Computed values

Crystal & Space group & System & Method & Remark & Result \\
\hline
hexagonal Sr₂Zn₃Al & P6̄m2, No. 187 & +2% (112̄0) biaxial strain & DFT (PBEsol) & doubtful & strain energy Es 4.673 meV/atom \\
thortveitite-type indium disilicate & - & ε_[001] = -1.6%, uniaxial & DFT (r2SCAN) & - & strain energy Es 1.658 meV/atom; σ (uniaxial, tension positive) -2.413 GPa \\
monoclinic PtAuAg₁₀ & Cm, No. 8 & ε_[010] = +0.8%, uniaxial & PET-MAD-S 1.6 (machine-learned potential) & - & strain energy Es 0.404 meV/atom; σ (uniaxial, tension positive) 0.936 GPa \\
Cs2NaScCl6 double perovskite & Fm-3m & -1% biaxial strain in the (001) plane & DFT (PBEsol) & - & strain energy Es 0.910 meV/atom; average in-plane stress (σxx + σyy)/2 (tensile > 0) -0.530 GPa \\
high-temperature barium metasilicate & - & under biaxial strain of -3.6% in the (100) plane, other dimensions fixed & rigid-ion Morse (force field) & - & strain energy Es 13.64 meV/atom; average in-plane stress (σxx + σyy)/2 (tensile > 0) -3.984 GPa \\
Ba4BiI5 & Immm & +2.25% shear strain between [010] and [001] & PET-OMat-S+D3(BJ) (machine-learned potential) & - & strain energy Es 0.315 meV/atom; shearing stress (τ) 0.090 GPa \\
Rb2SbSeCl5 & I4mm & +2.25% shear strain between [110] and [001] & BEEF-vdW & - & strain energy Es 0.379 meV/atom; shearing stress (τ) 0.163 GPa \\
monoclinic TeBr & C2/m, No. 12 & sheared by +3.38% between the [010] and [100] axes & rev-vdW-DF2 & - & strain energy Es 1.599 meV/atom; shearing stress (τ) 0.452 GPa \\